First-principles data

## VO (Pmmn), temperature: 300, mass of: O, mass: 40.0
Boltzmann equation in the hybrid HSE06, with O's mass set to 40 results
remark: without scattering by spins
average lattice thermal conductivity at 300 K from the Boltzmann transport equation (HSE06, mass of one element changed): 68.11 W/m-K
largest principal value of the HSE06 BTE lattice thermal conductivity tensor at 300 K after mass substitution on one element: 82.17 W/m-K
lattice thermal conductivity along the least conductive direction at 300 K (BTE, HSE06, atomic mass of one element changed): 56.87 W/m-K
ratio of maximum to minimum directional lattice thermal conductivity at 300 K from the Boltzmann transport equation with HSE06 and a modified atomic mass for one element: 1.45
HSE06-BTE mean phonon thermal conductivity κph at 300 K with no isotope disorder and the mass of one element substituted: 68.42 W/m-K
lattice thermal conductivity along the a axis at 300 K from the Boltzmann transport equation using HSE06, with the mass of one element altered: 82.17 W/m-K

## LaCr3B4O12 (R32), temperature: 300, mass of: La, mass: 45.0
Boltzmann equation in the hybrid HSE06, with La's mass set to 45 results
remark: without scattering by spins
average lattice thermal conductivity at 300 K from the Boltzmann transport equation (HSE06, mass of one element changed): 11.10 W/m-K
largest principal value of the HSE06 BTE lattice thermal conductivity tensor at 300 K after mass substitution on one element: 12.21 W/m-K
lattice thermal conductivity along the least conductive direction at 300 K (BTE, HSE06, atomic mass of one element changed): 10.54 W/m-K
ratio of maximum to minimum directional lattice thermal conductivity at 300 K from the Boltzmann transport equation with HSE06 and a modified atomic mass for one element: 1.16
HSE06-BTE mean phonon thermal conductivity κph at 300 K with no isotope disorder and the mass of one element substituted: 11.17 W/m-K
lattice thermal conductivity along the a axis at 300 K from the Boltzmann transport equation using HSE06, with the mass of one element altered: 10.54 W/m-K

## ZnSiAsP (I2_12_12_1), temperature: 300, mass of: Si, mass: 72.6
Boltzmann equation in the hybrid HSE06, with Si's mass set to 72.6 results
average lattice thermal conductivity at 300 K from the Boltzmann transport equation (HSE06, mass of one element changed): 22.29 W/m-K
largest principal value of the HSE06 BTE lattice thermal conductivity tensor at 300 K after mass substitution on one element: 22.67 W/m-K
lattice thermal conductivity along the least conductive direction at 300 K (BTE, HSE06, atomic mass of one element changed): 21.90 W/m-K
ratio of maximum to minimum directional lattice thermal conductivity at 300 K from the Boltzmann transport equation with HSE06 and a modified atomic mass for one element: 1.04
HSE06-BTE mean phonon thermal conductivity κph at 300 K with no isotope disorder and the mass of one element substituted: 22.94 W/m-K
mean relative phonon linewidth at 300 K (BTE, HSE06, one element's mass changed): 0.80 %

## Y2CaTe4 (P2/m), temperature: 300, mass of: Ca, mass: 127.6
Boltzmann equation in the hybrid HSE06, with Ca's mass set to 127.6 results
average lattice thermal conductivity at 300 K from the Boltzmann transport equation (HSE06, mass of one element changed): 2.59 W/m-K
largest principal value of the HSE06 BTE lattice thermal conductivity tensor at 300 K after mass substitution on one element: 3.14 W/m-K
lattice thermal conductivity along the least conductive direction at 300 K (BTE, HSE06, atomic mass of one element changed): 1.72 W/m-K
ratio of maximum to minimum directional lattice thermal conductivity at 300 K from the Boltzmann transport equation with HSE06 and a modified atomic mass for one element: 1.83
HSE06-BTE mean phonon thermal conductivity κph at 300 K with no isotope disorder and the mass of one element substituted: 2.63 W/m-K
mean relative phonon linewidth at 300 K (BTE, HSE06, one element's mass changed): 1.43 %

## Ga2BaSiSe6 (P1), temperature: 300, mass of: Ba, mass: 24.0
Boltzmann equation in the hybrid HSE06, with Ba's mass set to 24 results
average lattice thermal conductivity at 300 K from the Boltzmann transport equation (HSE06, mass of one element changed): 0.89 W/m-K
largest principal value of the HSE06 BTE lattice thermal conductivity tensor at 300 K after mass substitution on one element: 0.93 W/m-K
lattice thermal conductivity along the least conductive direction at 300 K (BTE, HSE06, atomic mass of one element changed): 0.81 W/m-K
ratio of maximum to minimum directional lattice thermal conductivity at 300 K from the Boltzmann transport equation with HSE06 and a modified atomic mass for one element: 1.15
HSE06-BTE mean phonon thermal conductivity κph at 300 K with no isotope disorder and the mass of one element substituted: 0.91 W/m-K
mean relative phonon linewidth at 300 K (BTE, HSE06, one element's mass changed): 3.00 %

## Sn2Cd2Sb3P (C2), temperature: 300, mass of: P, mass: 121.8
Boltzmann equation in the hybrid HSE06, with P's mass set to 121.8 results
remark: k-mesh untested
average lattice thermal conductivity at 300 K from the Boltzmann transport equation (HSE06, mass of one element changed): 5.10 W/m-K
largest principal value of the HSE06 BTE lattice thermal conductivity tensor at 300 K after mass substitution on one element: 5.22 W/m-K
lattice thermal conductivity along the least conductive direction at 300 K (BTE, HSE06, atomic mass of one element changed): 4.88 W/m-K
ratio of maximum to minimum directional lattice thermal conductivity at 300 K from the Boltzmann transport equation with HSE06 and a modified atomic mass for one element: 1.07
HSE06-BTE mean phonon thermal conductivity κph at 300 K with no isotope disorder and the mass of one element substituted: 5.15 W/m-K
lattice thermal conductivity along the a axis at 300 K from the Boltzmann transport equation using HSE06, with the mass of one element altered: 5.04 W/m-K

## SnZn2GeN4 (Pc), temperature: 300, mass of: Ge, mass: 118.7
Boltzmann equation in the hybrid HSE06, with Ge's mass set to 118.7 results
average lattice thermal conductivity at 300 K from the Boltzmann transport equation (HSE06, mass of one element changed): 47.27 W/m-K
largest principal value of the HSE06 BTE lattice thermal conductivity tensor at 300 K after mass substitution on one element: 51.06 W/m-K
lattice thermal conductivity along the least conductive direction at 300 K (BTE, HSE06, atomic mass of one element changed): 44.94 W/m-K
ratio of maximum to minimum directional lattice thermal conductivity at 300 K from the Boltzmann transport equation with HSE06 and a modified atomic mass for one element: 1.14
HSE06-BTE mean phonon thermal conductivity κph at 300 K with no isotope disorder and the mass of one element substituted: 52.90 W/m-K
mean relative phonon linewidth at 300 K (BTE, HSE06, one element's mass changed): 0.52 %

## monoclinic ScOF (P21/c), temperature: 300, grain: 20, mass of: Sc, mass: 91.2
Boltzmann equation in the hybrid HSE06, with Sc's mass set to 91.2 results
average lattice thermal conductivity at 300 K from the Boltzmann transport equation (HSE06, mass of one element changed): 6.57 W/m-K
largest principal value of the HSE06 BTE lattice thermal conductivity tensor at 300 K after mass substitution on one element: 8.09 W/m-K
lattice thermal conductivity along the least conductive direction at 300 K (BTE, HSE06, atomic mass of one element changed): 5.00 W/m-K
ratio of maximum to minimum directional lattice thermal conductivity at 300 K from the Boltzmann transport equation with HSE06 and a modified atomic mass for one element: 1.62
HSE06-BTE mean phonon thermal conductivity κph at 300 K with no isotope disorder and the mass of one element substituted: 6.57 W/m-K
mean relative phonon linewidth at 300 K (BTE, HSE06, one element's mass changed): 2.48 %

## Li2Si2O5 (Ccc2), temperature: 300, mass of: Si, mass: 72.6
Boltzmann equation in the hybrid HSE06, with Si's mass set to 72.6 results
average lattice thermal conductivity at 300 K from the Boltzmann transport equation (HSE06, mass of one element changed): 8.34 W/m-K
largest principal value of the HSE06 BTE lattice thermal conductivity tensor at 300 K after mass substitution on one element: 10.92 W/m-K
lattice thermal conductivity along the least conductive direction at 300 K (BTE, HSE06, atomic mass of one element changed): 6.24 W/m-K
ratio of maximum to minimum directional lattice thermal conductivity at 300 K from the Boltzmann transport equation with HSE06 and a modified atomic mass for one element: 1.75
HSE06-BTE mean phonon thermal conductivity κph at 300 K with no isotope disorder and the mass of one element substituted: 8.40 W/m-K
mean relative phonon linewidth at 300 K (BTE, HSE06, one element's mass changed): 1.82 %

## VMnLiO4 (P4_122), temperature: 300, grain: 50, mass of: Li, mass: 1.0
Boltzmann equation in the hybrid HSE06, with Li's mass set to 1 results
remark: without scattering by spins
average lattice thermal conductivity at 300 K from the Boltzmann transport equation (HSE06, mass of one element changed): 3.07 W/m-K
largest principal value of the HSE06 BTE lattice thermal conductivity tensor at 300 K after mass substitution on one element: 3.25 W/m-K
lattice thermal conductivity along the least conductive direction at 300 K (BTE, HSE06, atomic mass of one element changed): 2.98 W/m-K
ratio of maximum to minimum directional lattice thermal conductivity at 300 K from the Boltzmann transport equation with HSE06 and a modified atomic mass for one element: 1.09
HSE06-BTE mean phonon thermal conductivity κph at 300 K with no isotope disorder and the mass of one element substituted: 3.07 W/m-K
lattice thermal conductivity along the a axis at 300 K from the Boltzmann transport equation using HSE06, with the mass of one element altered: 2.98 W/m-K

## spinel ZnGa2O4 (Fd-3m), temperature: 300, grain: 20, mass of: Ga, mass: 27.0
Boltzmann equation in the hybrid HSE06, with Ga's mass set to 27 results
average lattice thermal conductivity at 300 K from the Boltzmann transport equation (HSE06, mass of one element changed): 23.63 W/m-K
largest principal value of the HSE06 BTE lattice thermal conductivity tensor at 300 K after mass substitution on one element: 23.63 W/m-K
lattice thermal conductivity along the least conductive direction at 300 K (BTE, HSE06, atomic mass of one element changed): 23.63 W/m-K
ratio of maximum to minimum directional lattice thermal conductivity at 300 K from the Boltzmann transport equation with HSE06 and a modified atomic mass for one element: 1.00
HSE06-BTE mean phonon thermal conductivity κph at 300 K with no isotope disorder and the mass of one element substituted: 24.22 W/m-K
mean relative phonon linewidth at 300 K (BTE, HSE06, one element's mass changed): 1.30 %

## GaHg2CuS4 (I-4), temperature: 300, mass of: Hg, mass: 65.4
Boltzmann equation in the hybrid HSE06, with Hg's mass set to 65.4 results
average lattice thermal conductivity at 300 K from the Boltzmann transport equation (HSE06, mass of one element changed): 2.89 W/m-K
largest principal value of the HSE06 BTE lattice thermal conductivity tensor at 300 K after mass substitution on one element: 2.92 W/m-K
lattice thermal conductivity along the least conductive direction at 300 K (BTE, HSE06, atomic mass of one element changed): 2.83 W/m-K
ratio of maximum to minimum directional lattice thermal conductivity at 300 K from the Boltzmann transport equation with HSE06 and a modified atomic mass for one element: 1.03
HSE06-BTE mean phonon thermal conductivity κph at 300 K with no isotope disorder and the mass of one element substituted: 2.89 W/m-K
mean relative phonon linewidth at 300 K (BTE, HSE06, one element's mass changed): 4.17 %

## Cu2BaGeS4 (P3_121), temperature: 300, mass of: Ba, mass: 87.6
Boltzmann equation in the hybrid HSE06, with Ba's mass set to 87.6 results
average lattice thermal conductivity at 300 K from the Boltzmann transport equation (HSE06, mass of one element changed): 1.49 W/m-K
largest principal value of the HSE06 BTE lattice thermal conductivity tensor at 300 K after mass substitution on one element: 1.54 W/m-K
lattice thermal conductivity along the least conductive direction at 300 K (BTE, HSE06, atomic mass of one element changed): 1.39 W/m-K
ratio of maximum to minimum directional lattice thermal conductivity at 300 K from the Boltzmann transport equation with HSE06 and a modified atomic mass for one element: 1.11
HSE06-BTE mean phonon thermal conductivity κph at 300 K with no isotope disorder and the mass of one element substituted: 1.50 W/m-K
mean relative phonon linewidth at 300 K (BTE, HSE06, one element's mass changed): 5.07 %

## VPtO4 (I4_1md), temperature: 300, mass of: Pt, mass: 51.0
Boltzmann equation in the hybrid HSE06, with Pt's mass set to 51 results
remark: without scattering by spins
average lattice thermal conductivity at 300 K from the Boltzmann transport equation (HSE06, mass of one element changed): 19.62 W/m-K
largest principal value of the HSE06 BTE lattice thermal conductivity tensor at 300 K after mass substitution on one element: 24.71 W/m-K
lattice thermal conductivity along the least conductive direction at 300 K (BTE, HSE06, atomic mass of one element changed): 17.08 W/m-K
ratio of maximum to minimum directional lattice thermal conductivity at 300 K from the Boltzmann transport equation with HSE06 and a modified atomic mass for one element: 1.45
HSE06-BTE mean phonon thermal conductivity κph at 300 K with no isotope disorder and the mass of one element substituted: 19.64 W/m-K
lattice thermal conductivity along the a axis at 300 K from the Boltzmann transport equation using HSE06, with the mass of one element altered: 17.08 W/m-K

## pyrochlore Sn2Dy2O7, temperature: 300, grain: 20, mass of: Dy, mass: 120.0
Boltzmann equation in the hybrid HSE06, with Dy's mass set to 120 results
average lattice thermal conductivity at 300 K from the Boltzmann transport equation (HSE06, mass of one element changed): 3.10 W/m-K
largest principal value of the HSE06 BTE lattice thermal conductivity tensor at 300 K after mass substitution on one element: 3.10 W/m-K
lattice thermal conductivity along the least conductive direction at 300 K (BTE, HSE06, atomic mass of one element changed): 3.10 W/m-K
ratio of maximum to minimum directional lattice thermal conductivity at 300 K from the Boltzmann transport equation with HSE06 and a modified atomic mass for one element: 1.00
HSE06-BTE mean phonon thermal conductivity κph at 300 K with no isotope disorder and the mass of one element substituted: 3.10 W/m-K
mean relative phonon linewidth at 300 K (BTE, HSE06, one element's mass changed): 4.70 %

## AlIn2P3 (I-4m2), temperature: 300, mass of: P, mass: 121.8
Boltzmann equation in the hybrid HSE06, with P's mass set to 121.8 results
average lattice thermal conductivity at 300 K from the Boltzmann transport equation (HSE06, mass of one element changed): 24.43 W/m-K
largest principal value of the HSE06 BTE lattice thermal conductivity tensor at 300 K after mass substitution on one element: 27.48 W/m-K
lattice thermal conductivity along the least conductive direction at 300 K (BTE, HSE06, atomic mass of one element changed): 18.35 W/m-K
ratio of maximum to minimum directional lattice thermal conductivity at 300 K from the Boltzmann transport equation with HSE06 and a modified atomic mass for one element: 1.50
HSE06-BTE mean phonon thermal conductivity κph at 300 K with no isotope disorder and the mass of one element substituted: 24.46 W/m-K
mean relative phonon linewidth at 300 K (BTE, HSE06, one element's mass changed): 0.44 %